Simulation summary

Ba(IO3)F in P21/c by r2SCAN+rVV10 => mean Bader basin volume (Ba) 23.1 Å³, mean Bader basin volume (I) 16.3 Å³, mean Bader basin volume (O) 15.0 Å³, mean Bader basin volume (F) 14.2 Å³
NaPr3Ge4O13 in P-1 by r2SCAN meta-GGA => mean Bader basin volume (Na) 8.5 Å³, mean Bader basin volume (Pr) 17.0 Å³, mean Bader basin volume (Ge) 7.8 Å³, mean Bader basin volume (O) 14.8 Å³
FrCu3O2 in No. 164 by r2SCAN meta-GGA => mean Bader basin volume (Fr) 43.1 Å³, mean Bader basin volume (Cu) 18.6 Å³, mean Bader basin volume (O) 15.7 Å³
Ba2Y(CO3)2F3 in No. 60 by r2SCAN meta-GGA => mean Bader basin volume (Ba) 23.6 Å³, mean Bader basin volume (Y) 11.8 Å³, mean Bader basin volume (C) 3.1 Å³, mean Bader basin volume (O) 14.2 Å³, mean Bader basin volume (F) 14.7 Å³
LiAgPu2Se4 in No. 10 by r2SCAN meta-GGA => mean Bader basin volume (Li) 4.2 Å³, mean Bader basin volume (Ag) 20.2 Å³, mean Bader basin volume (Pu) 21.4 Å³, mean Bader basin volume (Se) 32.6 Å³
Ni2RhPdSi2 in No. 99 by r2SCAN meta-GGA => mean Bader basin volume (Ni) 10.8 Å³, mean Bader basin volume (Rh) 16.1 Å³, mean Bader basin volume (Pd) 15.7 Å³, mean Bader basin volume (Si) 10.1 Å³
monoclinic double perovskite strontium cobalt tungstate by r2SCAN+U => mean Bader basin volume (Sr) 15.7 Å³, mean Bader basin volume (Co) 8.8 Å³, mean Bader basin volume (W) 8.3 Å³, mean Bader basin volume (O) 12.7 Å³
Zr2NiPt in No. 38 by r2SCAN meta-GGA => mean Bader basin volume (Zr) 14.1 Å³, mean Bader basin volume (Ni) 18.9 Å³, mean Bader basin volume (Pt) 24.8 Å³
Y2Cu4P5 in No. 139 by r2SCAN meta-GGA => mean Bader basin volume (Y) 14.3 Å³, mean Bader basin volume (Cu) 11.7 Å³, mean Bader basin volume (P) 20.1 Å³
CsLa2AgSe4 in No. 63 by r2SCAN+rVV10 => mean Bader basin volume (Cs) 36.2 Å³, mean Bader basin volume (Ag) 21.6 Å³, mean Bader basin volume (La) 22.5 Å³, mean Bader basin volume (Se) 36.5 Å³
Y8C4Bi in No. 12 by r2SCAN meta-GGA => mean Bader basin volume (Y) 19.1 Å³, mean Bader basin volume (C) 22.0 Å³, mean Bader basin volume (Bi) 50.9 Å³
C15H18N2O4S in No. 2 by r2SCAN+rVV10 => mean Bader basin volume (C) 8.4 Å³, mean Bader basin volume (H) 6.4 Å³, mean Bader basin volume (O) 15.8 Å³, mean Bader basin volume (N) 14.0 Å³, mean Bader basin volume (S) 25.5 Å³